Calculated properties

Q: What does r²SCAN give for TiAlCl6 (space group R-3, no. 148)?
A: The ρ is 2.787 g/cc, the nearest-neighbor distance averaged over all atoms is 2.350 Å, the a is 6.031 Å, the lattice constant c is 16.32 Å and the mean Cl–neighbor distance (2 nearest neighbors) is 2.385 Å.

Q: What does r²SCAN give for Cs2BaCdHgS4 (space group Cm)?
A: The ρ is 4.790 g/cc, the nearest-neighbor distance averaged over all atoms is 2.837 Å, the a is 16.91 Å, the unit-cell edge length b is 4.404 Å, the lattice constant c is 8.389 Å and the lattice parameter β (conventional cell) is 110.4 deg.